Formula & Space group & Case & Method & VBM depth below vacuum [eV] \\
\hline
Ba$_{5}$Ga$_{4}$Se$_{10}$ & Fmm2 & (110) surface plane & r2SCAN & 5.61 \\
LiCuCO$_{3}$ & Ibca & (010) surface plane & r2SCAN & 4.62 \\
Zn$_{3}$TeSe$_{2}$ & P3m1 & (11$\bar{2}$0) surface plane & r2SCAN+rVV10 & 5.66 \\
AuSiP & R3m & (11$\bar{2}$0) surface plane & r2SCAN & 5.67 \\
BaLaAgSe$_{3}$ & Cmcm & (130) surface plane & r2SCAN+rVV10 & 4.45 \\
BaSnSi3O9 & P-6c2 & (11-20) surface & r2SCAN & 6.16 \\
ZrW$_{2}$O$_{8}$ & C2/c & (001) surface plane & r2SCAN & 8.31 \\
monoclinic AlNbO$_{4}$ & C2/m & (001) surface plane & r2SCAN & 7.22 \\
ZnBe$_{2}$S$_{3}$ & Fdd2 & (100) surface plane & r2SCAN & 6.62 \\
YSc$_{2}$N$_{3}$ & C2/m & (131) surface plane & r2SCAN & 3.46 \\
TlCu$_{2}$TaS$_{4}$ & Ama2 & (010) surface plane & r2SCAN & 5.23 \\
stannite-type Cu$_{2}$ZnGeTe$_{4}$ & - & (001) surface plane & r2SCAN & 4.72 \\